DFT results

Li₃NpV₂Se₆ in P-1 by r²SCAN => mean electron mass 18.00 electron masses
OsBr₂F₂ in Cmmm by r2SCAN+rVV10 => mean electron mass 4.40 electron masses
C₁₃H₁₇NO₃S₃ in P-1 by r2SCAN+rVV10 => mean electron mass 2.10 electron masses
Sr2VMoO6 in Cmme by r2SCAN+U => mean electron mass 0.62 electron masses
C₁₃H₈N₄O in P-1 by r2SCAN+rVV10 => mean electron mass 2.50 electron masses
Ba₃PaV₂O₉ in Cm by r2SCAN+U => mean electron mass 8.20 electron masses
Ag2CuFeF7 in C2/c by r2SCAN+U => mean electron mass 14.00 electron masses
SrCa7Mn6Al2O20 in P1 by r2SCAN+U => mean electron mass 0.69 electron masses
EuUO₃ in Pnma by r2SCAN+U => mean electron mass 1.90 electron masses
BiSc₃(BO₃)₄ in R32 by r²SCAN => mean electron mass 1.80 electron masses
BaGa₂O(BO₃)₂ in R32 by r²SCAN => mean electron mass 0.57 electron masses
ZnInAlS₄ in I-4 by r²SCAN => mean electron mass 0.28 electron masses
Rb3NaBr4 in Cmmm by r2SCAN+rVV10 => mean electron mass 0.38 electron masses
CuInTi₄Se₈ in R3m by r²SCAN => mean electron mass 6.70 electron masses
Fr₂KTmCl₆ in Fm-3m by r2SCAN+rVV10 => mean electron mass 0.38 electron masses
Al2VO5 in Cmcm by r2SCAN+U => mean electron mass 2.50 electron masses
Cs₂TbDyS₄ in P-3m1 by r2SCAN+rVV10 => mean electron mass 0.49 electron masses
CsEuMnO3 in Cmcm by r2SCAN+U => mean electron mass 14.00 electron masses
C₁₄H₈Cl₂O₂ in P2/c by r2SCAN+rVV10 => mean electron mass 7.00 electron masses
Er₃CuSiS₇ in P6₃ by r²SCAN => mean electron mass 0.82 electron masses
CsNd(SeO₃)₂ in C2/c by r²SCAN => mean electron mass 2.00 electron masses
C₁₀H₉BrO₅ in P-1 by r2SCAN+rVV10 => mean electron mass 2.80 electron masses
In2VBr4 in Pbam by r2SCAN+U+rVV10 => mean electron mass 0.44 electron masses
BaZn(BO3)F in P-6 by r²SCAN => mean electron mass 0.51 electron masses